{"formula": "bare α-Al2O3(1-102)", "case": "recoil ejection of Al from the surface, outward normal impulse on the aluminum atom, bound to the surface via 5 oxygen neighbors and recessed 0.41 Å from the highest atom, recoil energy 19.8 eV, one trajectory in a 1.22 nm² cell at 0 K", "xc": "r2SCAN molecular dynamics", "kinetic energy of the Al along the normal (at 42.14 fs) [eV]": 5.01, "kinetic energy of the Al along the normal (at 51.17 fs) [eV]": 4.05, "kinetic energy of the Al along the normal (at 61.05 fs) [eV]": 3.29, "kinetic energy of the Al along the normal (at 71.77 fs) [eV]": 2.74, "kinetic energy of the Al along the normal (at 83.26 fs) [eV]": 2.36}